Simulation summary

formula & symmetry & functional & shear modulus [GPa] & Young's modulus [GPa] \\
\hline
LuV6S8 & P2/m & DFT-r2SCAN & 56 & 136 \\
La3ThRu6Os2 & R-3m & DFT-r2SCAN & 30 & 85 \\
CuAu-ordered InAlAs2 & P-4m2 & r2SCAN+rVV10 & 35 & 91 \\
Rb3LiMgCl6 & R-3c & r2SCAN+rVV10 & 10 & 26 \\
Mg7Zn2As2Te6 & P-4m2 & r2SCAN+rVV10 & 19 & 50 \\
CaAlRhO4 & Pnma & DFT-r2SCAN & 102 & 261 \\
Ag3S2O7 & P-1 & DFT-r2SCAN & 11 & 28 \\
Er4WN4 & P4/nmm & DFT-r2SCAN & 140 & 339 \\